{"formula": "C", "sg": "Fd-3m", "case": "B on C's site next to S on C's site, charge 0, spin 1/2, about Cs symmetry", "xc": "r²SCAN on HSE06 geometries", "N↑ − N↓ summed over all B atoms [electrons]": 0.00, "N↑ − N↓ summed over all C atoms [electrons]": 0.66, "N↑ − N↓ summed over all S atoms [electrons]": 0.33}
{"formula": "HfSiO4", "sg": "I41/amd", "case": "B on Si's site next to N on O's site, charge +3, spin 1/2, about C1 symmetry", "xc": "r²SCAN on HSE06 geometries", "N↑ − N↓ summed over all B atoms [electrons]": 0.00, "N↑ − N↓ summed over all Hf atoms [electrons]": 0.03, "N↑ − N↓ summed over all N atoms [electrons]": 0.70, "N↑ − N↓ summed over all O atoms [electrons]": 0.27, "N↑ − N↓ summed over all Si atoms [electrons]": 0.00}
{"formula": "gallium nitride (GaN)", "case": "nearest-neighbor B_Ga–Fe_Ga pair, charge +1, spin 3, about C1 symmetry", "xc": "r²SCAN on HSE06 geometries", "remark": "a state with opposed spins is lower; not HSE06's ground state", "N↑ − N↓ summed over all B atoms [electrons]": 0.01, "N↑ − N↓ summed over all Fe atoms [electrons]": 4.00, "N↑ − N↓ summed over all Ga atoms [electrons]": 0.09, "N↑ − N↓ summed over all N atoms [electrons]": 1.89}
{"formula": "3C-silicon carbide", "case": "nearest-neighbor B_C–P_Si pair, 3C polytype, charge +1, spin 1/2, about Cs symmetry", "xc": "DD-PBE0 on HSE06 geometries", "remark": "probably depends on the cell's size", "N↑ − N↓ summed over all B atoms [electrons]": 0.29, "N↑ − N↓ summed over all C atoms [electrons]": 0.53, "N↑ − N↓ summed over all P atoms [electrons]": 0.01, "N↑ − N↓ summed over all Si atoms [electrons]": 0.18}